First-principles data

GGA-PBEsol run on hexagonal CeNi5 (space group No. 191), at 12 GPa, initial structure Imm2 finished: net magnetic moment μ = 0.11 μB per atom
SevenNet-l3i5 (machine-learned potential) run on trigonal Ta3Mo3C2N (space group No. 143) (remark: without LO-TO splitting) finished: highest optical phonon frequency at Γ = 522 cm-1